{"formula": "SrNi₂F₈", "sg": "C2, monoclinic", "case": "at a temperature of 300 K", "xc": "r²SCAN+U", "intragrain lattice thermal conductivity along a for a grain size of 100 nm [W/(m·K)]": 1.4, "lattice thermal conductivity along the b axis within a single 100 nm grain [W/(m·K)]": 1.9, "phonon thermal conductivity in the c direction inside one 100 nm grain [W/(m·K)]": 2.3}
{"formula": "CuCo₂(PO₄)₂", "sg": "P-1, triclinic", "case": "at a temperature of 600 K", "xc": "r²SCAN+U", "intragrain lattice thermal conductivity along a for a grain size of 100 nm [W/(m·K)]": 3.8, "lattice thermal conductivity along the b axis within a single 100 nm grain [W/(m·K)]": 3.5, "phonon thermal conductivity in the c direction inside one 100 nm grain [W/(m·K)]": 3.1}
{"formula": "HgCdSe2", "sg": "Pmn21", "case": "at 300 K", "xc": "r²SCAN+rVV10", "intragrain lattice thermal conductivity along a for a grain size of 100 nm [W/(m·K)]": 0.60, "lattice thermal conductivity along the b axis within a single 100 nm grain [W/(m·K)]": 0.42, "phonon thermal conductivity in the c direction inside one 100 nm grain [W/(m·K)]": 0.43}
{"formula": "La₃AgSiSe₇", "sg": "P6₃, hexagonal", "case": "at a temperature of 600 K", "xc": "r²SCAN", "intragrain lattice thermal conductivity along a for a grain size of 100 nm [W/(m·K)]": 0.62, "lattice thermal conductivity along the b axis within a single 100 nm grain [W/(m·K)]": 0.62, "phonon thermal conductivity in the c direction inside one 100 nm grain [W/(m·K)]": 0.90}
{"formula": "ScGaTeO₆", "sg": "P-31c, trigonal", "case": "at a temperature of 600 K", "xc": "r²SCAN", "intragrain lattice thermal conductivity along a for a grain size of 100 nm [W/(m·K)]": 4.3, "lattice thermal conductivity along the b axis within a single 100 nm grain [W/(m·K)]": 4.3, "phonon thermal conductivity in the c direction inside one 100 nm grain [W/(m·K)]": 3.5}
{"formula": "Sc₃GaO₆", "sg": "R-3, rhombohedral", "case": "at a temperature of 300 K", "xc": "r²SCAN", "intragrain lattice thermal conductivity along a for a grain size of 100 nm [W/(m·K)]": 7.9, "lattice thermal conductivity along the b axis within a single 100 nm grain [W/(m·K)]": 7.9, "phonon thermal conductivity in the c direction inside one 100 nm grain [W/(m·K)]": 7.0}
{"formula": "SrTiTeO6", "sg": "P-31c", "case": "at 600 K", "xc": "r²SCAN", "intragrain lattice thermal conductivity along a for a grain size of 100 nm [W/(m·K)]": 3.0, "lattice thermal conductivity along the b axis within a single 100 nm grain [W/(m·K)]": 3.0, "phonon thermal conductivity in the c direction inside one 100 nm grain [W/(m·K)]": 1.6}
{"formula": "Y₂SiCl₂", "sg": "P-3m1, trigonal", "case": "at a temperature of 300 K", "xc": "r²SCAN+rVV10", "intragrain lattice thermal conductivity along a for a grain size of 100 nm [W/(m·K)]": 7.7, "lattice thermal conductivity along the b axis within a single 100 nm grain [W/(m·K)]": 7.7, "phonon thermal conductivity in the c direction inside one 100 nm grain [W/(m·K)]": 0.74}
{"formula": "LiBa₂ReN₄", "sg": "P2₁/m, monoclinic", "case": "at a temperature of 300 K", "xc": "r²SCAN", "intragrain lattice thermal conductivity along a for a grain size of 100 nm [W/(m·K)]": 1.8, "lattice thermal conductivity along the b axis within a single 100 nm grain [W/(m·K)]": 3.0, "phonon thermal conductivity in the c direction inside one 100 nm grain [W/(m·K)]": 1.7}
{"formula": "Mg₃Al₂N₄", "sg": "C2/c, monoclinic", "case": "at a temperature of 300 K", "xc": "r²SCAN", "intragrain lattice thermal conductivity along a for a grain size of 100 nm [W/(m·K)]": 5.9, "lattice thermal conductivity along the b axis within a single 100 nm grain [W/(m·K)]": 6.2, "phonon thermal conductivity in the c direction inside one 100 nm grain [W/(m·K)]": 6.7}
{"formula": "AlCrGeO₆", "sg": "P4₂nm, tetragonal", "case": "at a temperature of 600 K", "xc": "r²SCAN+U", "intragrain lattice thermal conductivity along a for a grain size of 100 nm [W/(m·K)]": 5.2, "lattice thermal conductivity along the b axis within a single 100 nm grain [W/(m·K)]": 5.2, "phonon thermal conductivity in the c direction inside one 100 nm grain [W/(m·K)]": 5.9}
{"formula": "AgCuZnGeTe₄", "sg": "I-4, tetragonal", "case": "at a temperature of 300 K", "xc": "r²SCAN+rVV10", "intragrain lattice thermal conductivity along a for a grain size of 100 nm [W/(m·K)]": 2.0, "lattice thermal conductivity along the b axis within a single 100 nm grain [W/(m·K)]": 2.0, "phonon thermal conductivity in the c direction inside one 100 nm grain [W/(m·K)]": 1.4}
{"formula": "CaZnP", "sg": "C2/m, monoclinic", "case": "at a temperature of 300 K", "xc": "r²SCAN", "intragrain lattice thermal conductivity along a for a grain size of 100 nm [W/(m·K)]": 4.3, "lattice thermal conductivity along the b axis within a single 100 nm grain [W/(m·K)]": 3.4, "phonon thermal conductivity in the c direction inside one 100 nm grain [W/(m·K)]": 2.7}
{"formula": "AgMgInSe₃", "sg": "Cm, monoclinic", "case": "at a temperature of 300 K", "xc": "r²SCAN+rVV10", "intragrain lattice thermal conductivity along a for a grain size of 100 nm [W/(m·K)]": 0.65, "lattice thermal conductivity along the b axis within a single 100 nm grain [W/(m·K)]": 1.2, "phonon thermal conductivity in the c direction inside one 100 nm grain [W/(m·K)]": 0.60}
{"formula": "CaTi₂O₅", "sg": "Pmmn, orthorhombic", "case": "at a temperature of 600 K", "xc": "r²SCAN", "intragrain lattice thermal conductivity along a for a grain size of 100 nm [W/(m·K)]": 4.3, "lattice thermal conductivity along the b axis within a single 100 nm grain [W/(m·K)]": 2.7, "phonon thermal conductivity in the c direction inside one 100 nm grain [W/(m·K)]": 2.2}
{"formula": "PdSiSe₃", "sg": "C2/m, monoclinic", "case": "at a temperature of 300 K", "xc": "r²SCAN+rVV10", "intragrain lattice thermal conductivity along a for a grain size of 100 nm [W/(m·K)]": 0.64, "lattice thermal conductivity along the b axis within a single 100 nm grain [W/(m·K)]": 15, "phonon thermal conductivity in the c direction inside one 100 nm grain [W/(m·K)]": 0.81}